Calculated properties

| Formula | System | Method | Remark | Result |
|---|---|---|---|---|
| polar orthorhombic (Pca21) HfO2 with Ti on 6.25% of the cation sites | (001) film at -2% biaxial strain, one quasi-random Hf30Ti2O64 cell | r2SCAN+rVV10 | not checked against measurements | one third of the trace of the static dielectric tensor at fixed strain 21.0; static dielectric constant normal to the film at fixed strain 21.9; average ion-clamped dielectric constant ε$_∞$ 4.89; static dielectric tensor component ε$_{11}$ at fixed strain, with 1 along the long axis a 18.8; static dielectric tensor component ε$_{22}$ at constant strain 22.3; low-frequency dielectric constant along [001], the polar axis, at constant strain 21.9 |
| aluminum and tantalum co-doped tetragonal-phase Hf$_{0.5}$Zr$_{0.5}$O$_2$ (P42/nmc), at 6.25% and 6.25% of cation sites, respectively | stress-free, one quasi-random Hf14Zr14Al2Ta2O64 cell | PBEsol | the same calculation in r2SCAN+rVV10 missed its lab check; the tetragonal cell is distorted, and is tetragonal only on average; functionals disagree widely | one third of the trace of the static dielectric tensor at fixed strain 27.1; minimum principal static dielectric constant (clamped, constant strain) 17.8; middle eigenvalue of the static dielectric tensor at fixed strain 30.1; largest eigenvalue of the static dielectric tensor at fixed strain 33.4 |
| tin-doped HfO$_2$ in the polar Pca2_1 phase, Sn on 6.25% of cation sites | (111) film at +2% biaxial strain, one quasi-random Hf30Sn2O64 cell | r2SCAN+rVV10 | not checked against measurements | one third of the trace of the static dielectric tensor at fixed strain 23.2; static dielectric constant normal to the film at fixed strain 21.2; average ion-clamped dielectric constant ε$_∞$ 4.70; static dielectric tensor component ε$_{11}$ at fixed strain, with 1 along the long axis a 19.1; static dielectric tensor component ε$_{22}$ at constant strain 25.0; low-frequency dielectric constant along [001], the polar axis, at constant strain 25.3 |
| polar orthorhombic (Pca21) Hf$_{0.5}$Zr$_{0.5}$O$_2$ with Sc on 12.5% of the cation sites and compensating vacancies on 3.12% of the O sites | (111) film at +2% biaxial strain, one quasi-random Hf14Zr14Sc4O62 cell | r2SCAN+rVV10 | not checked against measurements; the polar phase is strongly distorted | one third of the trace of the static dielectric tensor at fixed strain 33.4; static dielectric constant normal to the film at fixed strain 29.2; average ion-clamped dielectric constant ε$_∞$ 4.79; static dielectric tensor component ε$_{11}$ at fixed strain, with 1 along the long axis a 21.0; static dielectric tensor component ε$_{22}$ at constant strain 29.6; low-frequency dielectric constant along [001], the polar axis, at constant strain 49.4 |